DFT results

InGa5As5Sb [No. 156], +1.2% biaxial strain in the (0001) plane | SevenNet-l3i5 (machine-learned potential) | energy relative to the unstrained cell 2.254 meV/atom | mean in-plane stress, positive in tension 1.135 GPa